First-principles data

CoPtF6 (space group #148) by r2SCAN+U -> rate of change of the band gap with pressure 17.5 meV/GPa, computed derivative of the band gap with respect to ln V -0.69 eV, computed change in the smallest direct energy gap per unit volumetric strain -0.25 eV, normalized volume derivative of the magnetic moment, (V/M)(dM/dV) -0.01, bulk modulus B 39.7 GPa
pyrochlore In2Ru2O7 by r²SCAN -> rate of change of the band gap with pressure -2.9 meV/GPa, computed derivative of the band gap with respect to ln V 0.61 eV, computed change in the smallest direct energy gap per unit volumetric strain 0.69 eV, normalized volume derivative of the magnetic moment, (V/M)(dM/dV) 0.19, bulk modulus B 210 GPa
C8H13I2NO (space group #4) by r2SCAN+rVV10 -> rate of change of the band gap with pressure -46.0 meV/GPa, computed derivative of the band gap with respect to ln V 0.46 eV, computed change in the smallest direct energy gap per unit volumetric strain 0.11 eV, bulk modulus B 10.1 GPa
MgTeF6 (space group #148) by r²SCAN -> rate of change of the band gap with pressure 22.9 meV/GPa, computed derivative of the band gap with respect to ln V -0.31 eV, computed change in the smallest direct energy gap per unit volumetric strain -0.27 eV, bulk modulus B 13.5 GPa
Ba4Sb6O19 (space group #197) by r²SCAN -> rate of change of the band gap with pressure 46.2 meV/GPa, computed derivative of the band gap with respect to ln V -4.74 eV, computed change in the smallest direct energy gap per unit volumetric strain -4.74 eV, bulk modulus B 103 GPa
AsTeS3 (space group #14) by r2SCAN+rVV10 -> rate of change of the band gap with pressure -252 meV/GPa, computed derivative of the band gap with respect to ln V 3.99 eV, computed change in the smallest direct energy gap per unit volumetric strain 3.99 eV, bulk modulus B 15.8 GPa
Ca3CoRhO6 (space group #2) by r2SCAN+U -> rate of change of the band gap with pressure -10.9 meV/GPa, computed derivative of the band gap with respect to ln V 1.38 eV, computed change in the smallest direct energy gap per unit volumetric strain 1.00 eV, normalized volume derivative of the magnetic moment, (V/M)(dM/dV) 0.01, bulk modulus B 126 GPa
ordered ZnGe0.5Si0.5N2 (space group #82) by r²SCAN -> rate of change of the band gap with pressure 35.5 meV/GPa, computed derivative of the band gap with respect to ln V -7.18 eV, computed change in the smallest direct energy gap per unit volumetric strain -6.54 eV, bulk modulus B 202 GPa
Ca2Mg2CuP3 (space group #194) by r²SCAN -> rate of change of the band gap with pressure -23.4 meV/GPa, computed derivative of the band gap with respect to ln V 1.56 eV, bulk modulus B 66.6 GPa
La3GaCrS7 (space group #173) by r²SCAN -> rate of change of the band gap with pressure 12.0 meV/GPa, computed derivative of the band gap with respect to ln V -0.72 eV, computed change in the smallest direct energy gap per unit volumetric strain -0.80 eV, normalized volume derivative of the magnetic moment, (V/M)(dM/dV) 0.11, bulk modulus B 60.2 GPa
C13H13ClN4O (space group #2) by r2SCAN+rVV10 -> rate of change of the band gap with pressure -113 meV/GPa, computed derivative of the band gap with respect to ln V 1.35 eV, computed change in the smallest direct energy gap per unit volumetric strain 1.37 eV, bulk modulus B 11.9 GPa
MnRe2O8 (space group #12) by r2SCAN+U+rVV10 -> rate of change of the band gap with pressure -155 meV/GPa, computed derivative of the band gap with respect to ln V 2.50 eV, computed change in the smallest direct energy gap per unit volumetric strain 2.50 eV, normalized volume derivative of the magnetic moment, (V/M)(dM/dV) 0.00, bulk modulus B 16.1 GPa
Al2VO(BO3)2 (space group R32) by r2SCAN+U -> rate of change of the band gap with pressure -24.7 meV/GPa, computed derivative of the band gap with respect to ln V 2.94 eV, computed change in the smallest direct energy gap per unit volumetric strain 2.93 eV, normalized volume derivative of the magnetic moment, (V/M)(dM/dV) 0.06, bulk modulus B 119 GPa
double perovskite Ba2MnMoO6 by r2SCAN+U -> rate of change of the band gap with pressure -50.3 meV/GPa, computed derivative of the band gap with respect to ln V 6.71 eV, computed change in the smallest direct energy gap per unit volumetric strain 6.71 eV, normalized volume derivative of the magnetic moment, (V/M)(dM/dV) 0.13, bulk modulus B 133 GPa
PtCr2O8 (space group #12) by r2SCAN+rVV10 -> rate of change of the band gap with pressure -4.8 meV/GPa, computed derivative of the band gap with respect to ln V 0.14 eV, computed change in the smallest direct energy gap per unit volumetric strain 0.35 eV, bulk modulus B 28.3 GPa
KBe2B3O7 (space group #15) by r²SCAN -> rate of change of the band gap with pressure 116 meV/GPa, computed derivative of the band gap with respect to ln V -5.38 eV, computed change in the smallest direct energy gap per unit volumetric strain -5.05 eV, bulk modulus B 46.6 GPa